{"formula": "amorphous In-Zn oxide (In:Zn = 1:5)", "case": "Zn atom (bonded to 4 O; 3.25 Å from the defect) at an O vacancy holding one H (charge -1; as H on metal; the missing O was bonded to 1 In and 3 Zn; nearest metals Zn at 1.8 Å, Zn at 2.0 Å, Zn at 2.2 Å, In at 2.7 Å and Zn at 3.0 Å)", "xc": "LAK on r2SCAN geometries", "remark": "such values missed their lab check; a learned potential made the glass; it may ionize in a larger cell; metals trap two of the electrons, and in HSE06 such forms are almost never as stable as charge +1; includes a lasting rearrangement of the glass", "⁶⁷Zn quadrupole coupling constant (C_Q) [MHz]": 15.7}
{"formula": "amorphous mixed oxide of indium, gallium and zinc in the atomic proportions 1:3:6", "case": "Zn atom (bonded to 4 O; 3.90 Å from the defect) at an O vacancy (charge +2; the missing O was bonded to 1 Ga and 2 Zn; nearest metals Zn at 1.8 Å, Ga at 2.4 Å, Zn at 2.5 Å, Zn at 2.7 Å and Ga at 2.8 Å)", "xc": "r²SCAN", "remark": "such values missed their lab check; a learned potential made the glass; includes a lasting rearrangement of the glass; the sign means little, as η is near 1", "⁶⁷Zn quadrupole coupling constant (C_Q) [MHz]": -18.2, "ηQ": 0.98}
{"formula": "amorphous mixed oxide of indium, gallium and zinc in the atomic proportions 5:1:6", "case": "Zn atom (bonded to 4 O; 3.45 Å from the defect) at an O vacancy holding one H (charge +1; as H on metal; the missing O was bonded to 3 In; nearest metals In at 2.1 Å, In at 2.3 Å, In at 2.5 Å, Zn at 3.4 Å and In at 3.5 Å)", "xc": "HSE06 on r2SCAN geometries", "remark": "such values missed their lab check; a learned potential made the glass", "⁶⁷Zn quadrupole coupling constant (C_Q) [MHz]": 19.0}
{"formula": "amorphous Ga-Zn oxide (Ga:Zn = 1:1)", "case": "Zn atom (bonded to 4 O; to 5 O without the defect; 2.42 Å from the defect) at interstitial H (charge -1; as H on metal; nearest metals Zn at 1.6 Å, Zn at 2.2 Å, Zn at 2.4 Å, Zn at 2.8 Å and Ga at 2.8 Å)", "xc": "r²SCAN", "remark": "such values missed their lab check; a learned potential made the glass; usually not the lowest form at this charge; includes a lasting rearrangement of the glass", "⁶⁷Zn quadrupole coupling constant (C_Q) [MHz]": 36.0, "ηQ": 0.30}
{"formula": "Ga-Zn-O in the amorphous phase (Ga:Zn at. ratio 1:2)", "case": "Zn atom (bonded to 4 O at 1.93 to 2.14 Å), defect-free, melt-quenched sample 3", "xc": "r²SCAN", "remark": "such values missed their lab check; a learned potential made the glass", "⁶⁷Zn quadrupole coupling constant (C_Q) [MHz]": 18.2, "ηQ": 0.54}
{"formula": "In-Zn-O in the amorphous phase (In:Zn at. ratio 1:3)", "case": "Zn atom (bonded to 5 O; 3.18 Å from the defect) at an O vacancy holding one H (charge -1; as H on metal; the missing O was bonded to 1 In and 3 Zn; nearest metals Zn at 1.9 Å, Zn at 2.0 Å, Zn at 2.1 Å, In at 2.2 Å and Zn at 3.1 Å)", "xc": "r²SCAN", "remark": "such values missed their lab check; a learned potential made the glass; it may ionize in a larger cell; metals trap two of the electrons, and in HSE06 such forms are almost never as stable as charge +1", "⁶⁷Zn quadrupole coupling constant (C_Q) [MHz]": 20.4, "ηQ": 0.47}
{"formula": "In-Zn-O in the amorphous phase (In:Zn at. ratio 1:2)", "case": "Zn atom (bonded to 4 O at 1.86 to 2.03 Å), defect-free, melt-quenched sample 6", "xc": "r²SCAN", "remark": "such values missed their lab check; a learned potential made the glass", "⁶⁷Zn quadrupole coupling constant (C_Q) [MHz]": 29.3, "ηQ": 0.69}
{"formula": "Ga-Zn-O in the amorphous phase (Ga:Zn at. ratio 1:5)", "case": "Zn atom (bonded to 4 O; 2.46 Å from the defect) at interstitial H (charge +1; as a hydroxyl; nearest metals Zn at 2.5 Å, Zn at 2.5 Å, Ga at 2.7 Å, Zn at 2.9 Å and Zn at 3.3 Å)", "xc": "r²SCAN", "remark": "such values missed their lab check; a learned potential made the glass", "⁶⁷Zn quadrupole coupling constant (C_Q) [MHz]": -14.1, "ηQ": 0.19}
{"formula": "Ga-Zn-O in the amorphous phase (Ga:Zn at. ratio 2:1)", "case": "Zn atom (bonded to 4 O at 1.86 to 2.14 Å), defect-free, melt-quenched sample 7", "xc": "HSE06 on r2SCAN geometries", "remark": "such values missed their lab check; a learned potential made the glass", "⁶⁷Zn quadrupole coupling constant (C_Q) [MHz]": -27.9}
{"formula": "amorphous In-Zn oxide (In:Zn = 1:1)", "case": "Zn atom (bonded to 4 O; 3.02 Å from the defect) at an O vacancy holding one H (charge -1; as H on metal; the missing O was bonded to 1 In and 2 Zn; nearest metals Zn at 1.7 Å, Zn at 1.9 Å, In at 2.1 Å, Zn at 3.3 Å and Zn at 3.5 Å)", "xc": "HSE06 on r2SCAN geometries", "remark": "such values missed their lab check; a learned potential made the glass; it may ionize in a larger cell; metals trap two of the electrons, and in HSE06 such forms are almost never as stable as charge +1", "⁶⁷Zn quadrupole coupling constant (C_Q) [MHz]": 26.4}
{"formula": "amorphous mixed oxide of indium, gallium and zinc in the atomic proportions 2:1:2", "case": "Zn atom (bonded to 4 O and 1 H; to 4 O without the defect; 1.93 Å from the defect) at an O vacancy holding one H (charge -1; as H on metal; the missing O was bonded to 1 In, 1 Ga and 1 Zn; nearest metals Ga at 1.8 Å, Zn at 1.9 Å, Zn at 2.5 Å, In at 2.7 Å and Ga at 3.6 Å)", "xc": "r²SCAN", "remark": "such values missed their lab check; a learned potential made the glass; it may ionize in a larger cell; metals trap two of the electrons, and in HSE06 such forms are almost never as stable as charge +1", "⁶⁷Zn quadrupole coupling constant (C_Q) [MHz]": 17.1, "ηQ": 0.71}
{"formula": "amorphous mixed oxide of indium, gallium and zinc in the atomic proportions 2:3:1", "case": "Zn atom (bonded to 4 O at 1.93 to 2.08 Å), defect-free, melt-quenched sample 5", "xc": "HSE06 on r2SCAN geometries", "remark": "such values missed their lab check; a learned potential made the glass; the sign means little, as η is near 1", "⁶⁷Zn quadrupole coupling constant (C_Q) [MHz]": 17.4}
{"formula": "amorphous mixed oxide of indium, gallium and zinc in the atomic proportions 1:1:4", "case": "Zn atom (bonded to 5 O at 1.97 to 2.48 Å), defect-free, melt-quenched sample 6", "xc": "r²SCAN", "remark": "such values missed their lab check; a learned potential made the glass", "⁶⁷Zn quadrupole coupling constant (C_Q) [MHz]": -18.1, "ηQ": 0.18}